First-principles data

PBE run on rhombohedral Fe3GaO6 in R3, Pb-for-Ga substitution, substituted fraction x = 1/4 finished: M_tot per cell = 19 Bohr magnetons, maximum atom-resolved spin moment = 3.782 Bohr magnetons
PBE run on orthorhombic W3MoSi8 in Pmmm, Al-for-Si substitution (next to 1 Mo, 5 Si and 4 W), substituted fraction x = 1/16 finished: lattice parameter a = 3.227 Å, b = 6.463 Å, unit-cell edge length c = 7.925 Å, average distance from the dopant site to its 10 nearest neighbors = 2.651 Å, change in cell volume per atom = 0.634 %
PBE run on monoclinic Zn5S3Se2 in Cm, neutral vacancy on the S sublattice (site 3 of 3), supercell size: 30 atoms, reference: pure elements (remark: doubtful: it includes the strain energy of another functional's geometry) finished: formation energy = 3.12 eV
PBE run on trigonal Al2B2PN3 in P3m1 finished: mass per unit volume = 3.090 g/cm^3, avg. NN distance rNN = 1.712 Å, lattice parameter a = 3.041 Å, unit-cell edge length c = 9.966 Å, average nearest-neighbor distance for nitrogen atoms = 1.646 Å, average nearest-neighbor distance for phosphorus atoms = 1.921 Å
LDA run on monoclinic CsK4(010) surface in C2/m, 11.0 Å thick finished: vacuum work function = 2.44 eV
PBEsol run on zinc-blende BP in F-43m, (110) surface, 9.6 Å film finished: surface formation energy = 2.20 J m-2
PBE run on NiPd, (110) slab, ~8 Å thick ({100} of the parent cubic lattice), outermost Ni replaced by Au finished: DOS within ~0.2 eV of EF = 1.347 states/eV per atom, DOS spin polarization near EF = -62.66 %, maximum atom-resolved spin moment = 0.839 Bohr magnetons
PBE run on K2NiF4-type Sr2MnO4(001) surface, 18.8 Å thick (remark: not the ground state) finished: maximum atom-resolved spin moment = 2.635 Bohr magnetons